Computed values

At the r2SCAN meta-GGA level, chlorine trapped by the phosphorus vacancy in MoP [P-6m2] (Cl next to 6 Mo and 2 P) shows a shortest Cl-Mo distance of 2.50 Å, a shortest Cl-P distance of 3.16 Å and a distance of Cl from the nearest ideal P site (a vacated one) of 0.00 Å.